Within PET-OMat-S+D3(BJ) (machine-learned potential), LiK2Rb3Sb2 (R-3m, No. 166) is found to have an incompressibility of 14 GPa.

PtIn2 (I4/mcm) was studied in r2SCAN, where its incompressibility equals 107 GPa.